{"compound": "balanced reaction WCl6(g) + 6 Zn(C2H5)2(g) ⟶ W(s) + 3 H2(g) + 6 C2H4(g) + 6 Zn(C2H5)Cl(g)", "method": "CCSD(T) with measured sublimation enthalpies", "ΔHr at 298 K [eV]": -1.61}
{"compound": "gaseous In(CH2Ph)Cl2", "system": "name: (benzyl)dichloroindium", "method": "binary-encounter-Bethe (BEB) theory on Hartree-Fock orbitals with an ωB97M-V threshold", "remark": "this method missed its lab check", "maximum total electron-impact ionization cross section [Å²]": 24.1}